DFT results

crystal  system  theory  remark  ¹H isotropic hyperfine coupling constant [MHz]  smallest-magnitude principal value of the ¹H hyperfine tensor [MHz]  second-strongest principal hyperfine coupling to the hydrogen-1 nucleus [MHz]  ¹H A-tensor principal value (largest by absolute value) [MHz]
amorphous Ga2O3  H atom (neighbours Ga at 1.63 Å (which has 5 O), Ga at 1.65 Å (4 O); nearest O at 2.40 and 2.43 Å) at an O vacancy holding one H (charge 0; as H on metal; the missing O was bonded to 3 Ga; nearest metals Ga at 1.5 Å, Ga at 2.0 Å, Ga at 3.0 Å, Ga at 3.2 Å and Ga at 3.3 Å)  HSE06 on r2SCAN geometries  not checked against measurements; a learned potential made the glass; this form is never the stable one in HSE06  1.4  0.4  0.6  3.1
low-density amorphous InGaZnO4 (5.24 g/cm³)  H atom (neighbours Ga at 1.61 Å (which has 3 O); nearest O at 2.77 and 2.77 Å) at an O vacancy holding one H (charge 0; as H on metal; the missing O was bonded to 2 In and 1 Ga; nearest metals Ga at 1.9 Å, In at 2.3 Å, In at 2.4 Å, In at 2.9 Å and Ga at 3.2 Å)  HSE06 on r2SCAN geometries  not checked against measurements; a learned potential made the glass; this form is never the stable one in HSE06  33.4  29.3  30.5  40.5